1. trigonal In2 N1 P1 (space group P3m1): MACE-MPA-0 (machine-learned potential) (remark: without LO-TO splitting) highest-frequency Γ mode without LO–TO splitting 473 cm-1
2. rhombohedral Ru1 Si4 Ti1 (space group R-3m): rSCAN calculated band-gap energy 0.0 eV
3. 14H-SiC (space group P3m1): GFN1-xTB (tight binding) me* 0.64 m₀ [experiment: SiC (α, wurtzite, P63mc): electron mass 0.6 m_e]
4. CdHgSe2 (space group P3m1), +1% biaxial strain in the (0001) plane: PBEsol average volume per atom 29 Å³/atom
5. rhombohedral As1 Br1 Mo1 (space group R3m), at p = 0.5 GPa: PBE+D3(BJ) calculated Eg^dir 0.787 eV
6. marcasite-type ruthenium diarsenide (space group Pnnm): PET-MAD-S 1.6 (machine-learned potential) formation energy per atom -0.4 eV atom⁻¹
7. monoclinic Fe2 Ge1 O7 Sr2 (space group P21): r²SCAN magnetic moment per atom 0.0 μ_B/atom
8. triclinic Al1 Ga1 In1 Sb3 (space group P1), P1 ordering, 56% unlike pairs: B3LYP (remark: doubtful: it includes the strain energy of another functional's geometry) ΔE relative to the Cm configuration 0.246 meV/atom
9. rhombohedral Al2 C3 Zr5 (space group R-3m), (0001) in-plane biaxial strain of +0.5%: PET-MAD-S 1.6 (machine-learned potential) strain energy per atom 0.836 meV/atom, mean in-plane normal stress in the tension-positive convention 1.575 GPa
10. Hf5P5O2 (space group C2/m): LDA (remark: doubtful: it includes the strain energy of another functional's geometry) formation energy per atom -1.7 eV atom⁻¹
11. GaAlSb2 (space group Cm), +0.8% uniaxial strain along [001]: LDA a-axis length 15.95 Å, cell length b 4.294 Å, unit-cell edge length c 10.34 Å, density 4.978 g/cm^3, mean NN distance 2.633 Å, shortest Ga–X distance (X in the first shell) 2.619 Å
12. orthorhombic Bi1 Ta1 Te4 (space group Pmn21), (001) in-plane biaxial strain of -1.6%: PBE+D3(BJ) average volume per atom 30 Å³/atom